Computed values

Ir-on-Ir(100) thermal ALD with a CpIr(CH2=CHCH=CH2) half-cycle followed by the HCOOH half-cycle, doses: 10 Pa for 2 s then 100 Pa for 10 s, with 5 s purges by a mean-field microkinetic model on r2SCAN+rVV10//rev-vdW-DF2 (worse than guessing on published processes) (remark: this model missed its lab check; the model has no sink for the precursor's carbon, so any that stays limits growth; self-limited growth, with solid C favoured) -> net Ir atom uptake per ALD cycle at 400 °C 0.77 atoms/nm²